Calculated properties

With r2SCAN, we obtain for tetragonal Ba2Pt3AuGa4 (P-4m2) a real part of the relative permittivity at 633 nm of -11 and an ε″(633 nm) of 15.
Calculations on orthorhombic YAgAu (Cmcm) with r2SCAN yield an absorptive part of the interband relative permittivity at 3 eV of 10 and an absorptive part of the interband relative permittivity at 5 eV of 7.1.
With r2SCAN, we obtain for hexagonal Hf4GaPN2 (P-6m2) a maximum ρλ over the transport axes of 36.3 ×10⁻¹⁶ Ω m².
With r2SCAN, we obtain for tetragonal LaPtAuIn2 (P4/nmm) a density of states at the Fermi level of 0.55 per eV per atom.
With r2SCAN+rVV10, we obtain for monoclinic InGeS3 (C2/m) a mean atoms-in-molecules (AIM) basin volume for In of 18.2 Å3, a mean atoms-in-molecules (AIM) basin volume for Ge of 13.3 Å3 and a mean atoms-in-molecules (AIM) basin volume for S of 27.2 Å3.
With r2SCAN, we obtain for tetragonal Ni9InAl2 (P4/mmm) a reflectivity at 450 nm of 58 %, a reflectivity at 550 nm of 67 %, a reflectivity at 633 nm of 68 % and a reflectivity at 650 nm of 68 %.
With r2SCAN, we obtain for HfCoB4 (Cmmm) a C44 of 182 GPa, a C55 of 122 GPa and a C66 of 209 GPa.
Calculations on K2Li2SeS (P4mm) with HSE06 yield a computed minimum direct band gap of 3.82 eV and a computed electronic band gap E_g with SOC included of 3.72 eV.
Calculations on rhombohedral HfZnPN (R-3m) with r2SCAN yield a VB1–VB2 splitting of 0.00 eV.
Calculations on tetragonal Sc5Ni2Ge (I4/mcm) with r2SCAN yield a principal EFG component V_zz at the Ni site of -3.92 ×10²¹ V/m², a η_Q(Ni) of 0.92, an absolute value of eQV_zz/h at the nickel nucleus of 15.4 MHz, a position of the highest-frequency peak in the nickel NQR spectrum of 8.70 MHz, a principal EFG component V_zz at the Ge site of -0.61 ×10²¹ V/m² and a η_Q(Ge) of 0.00.
With r2SCAN+rVV10, we obtain for monoclinic Cs2Ca3Br8 (C2/m) a VB1–VB2 splitting of 0.00 eV.
Calculations on DySb (Pm-3m) with r2SCAN+rVV10 yield an absorptive part of the interband relative permittivity at 3 eV of 14 and an absorptive part of the interband relative permittivity at 5 eV of 7.7.